compound  space group  system  functional  VBM depth below vacuum [eV]
CdBiS2Cl  C2/m  (110) surface, 11.3 Å film  r2SCAN+D3(BJ)  6.27
HgZn₂Se₂Te  P3m1  (112̄0) surface plane, thickness t = 6.3 Å  BLYP+D3  5.23
Mg3SSe2  Immm  (100) surface, 5.7 Å film  HSEsol  5.17
Lu₂CCl₂  R3̄m  2D sheet, number of layers: 1  rev-vdW-DF2  5.85
GeS₂  Fdd2  (010) surface plane, thickness t = 9.4 Å  optPBE-vdW  6.41
AgAsO₃  R3̄  (112̄0) surface plane, thickness t = 9.8 Å  LDA  6.63
Fe2P2O7  P21/c  (010) surface, 9.8 Å film  GGA-PBEsol  4.32
Bi₃SbS₆  Cmc2₁  (110) surface plane, thickness t = 8.5 Å  N12  5.10
BiRhBr₆  C2  2D sheet, number of layers: 1  LDA  6.46
YH₂Cl  P6/mmm  (112̄0) surface plane, thickness t = 7.6 Å  GGA-PBEsol  5.11
NaC  Immm  (010) surface plane, thickness t = 10.8 Å  r2SCAN+D3(BJ)  5.40
Hf3SSe2Te3  R3  sheet, 2 layers  HSE06+D3(BJ)  5.02
In2S2Se  C2/c  (001) surface, 6.0 Å film  GGA-PBEsol  5.74
Ag₂CdSiS₄  I4̄2m  (100) surface plane, thickness t = 5.5 Å  SCAN+rVV10  6.18
Pd₃V₂S₈  P3̄m1  2D sheet, number of layers: 1  HSE06+D3  7.57
Pb₄S₃Se  P2₁/m  (010) surface plane, thickness t = 6.3 Å  HSE  4.86
SrAuAs  P6₃/mmc  (112̄0) surface plane, thickness t = 8.9 Å  HISS  4.13
CdZrF6  Fm-3m  (001) surface, 8.4 Å film  GAM  9.85
RaCa₂As₂  P3̄m1  (112̄0) surface plane, thickness t = 12.2 Å  MVS  3.80
Cd₂ZnS₂Te  Imm2  (010) surface plane, thickness t = 8.4 Å  SG4  5.02
CoVO4  C2/m  (100) surface, 5.5 Å film  GGA-PBEsol  7.07
hexagonal YH3O3  P63/m  (0001) surface, 8.7 Å film  SCAN  5.64
BaBiS2F  P4/nmm  (100) surface, 8.4 Å film  r²SCAN  5.22
In2B2As3Sb  Cm  (010) surface, 9.3 Å film  r²SCAN  4.73